{"formula": "thermal Ir ALD (Ir(C2H4)2(acac) + HCOOH) on Ir(100)", "case": "doses: 10 Pa for 2 s then 100 Pa for 10 s, with 5 s purges, acac: acetylacetonate", "xc": "a mean-field microkinetic model on rev-vdW-DF2 (worse than guessing on published processes)", "remark": "this model missed its lab check; the precursor already loosens a ligand as it lands; the model has no sink for the precursor's carbon, so any that stays limits growth; self-limited growth, with solid C favoured; the cycles swing, perhaps falsely, and their mean is taken", "net number of Ir atoms deposited per unit area per cycle at 400 °C [atoms/nm²]": 0.45}